{"formula": "orthorhombic MnMo3N2", "sg": "Imm2", "xc": "DFT (r2SCAN)", "V/N [Å^3/atom]": 12}